DFT results

1. LaAgOSe (101) [P4/nmm], 11.2 Å film: DFT (LDA) E_vac − E_CBM 2.43 eV
2. CaMg2S3 [Immm], (010) surface, 10.8 Å film: DFT (LDA) E_vac − E_CBM 2.46 eV
3. BaZrN2, (100) film, about 10 Å thick: vdW-DF3-opt1 E_vac − E_CBM 1.77 eV
4. Ga4NPAs2 [I-42m], (100) surface, 10.6 Å film: hybrid DFT (HSE06) E_vac − E_CBM 4.13 eV
5. ordered Hf0.5Ti0.5S0.5Se1.5 [Pm], two-dimensional crystal, 1 layer: HISS+SOC (remark: doubtful: this k-mesh is coarse for a metal) E_vac − E_CBM 5.21 eV
6. ordered In0.8Ga0.2N (100) [Imm2], 3.4 Å film: DFT (r2SCAN) E_vac − E_CBM 4.02 eV
7. Ag2GeSSe2 (010) [Cmc2_1], 3.6 Å film: DFT (PBEsol) E_vac − E_CBM 4.00 eV
8. TlHgCl3 [Pnma], (010) surface, 8.6 Å film: MS1 E_vac − E_CBM 3.63 eV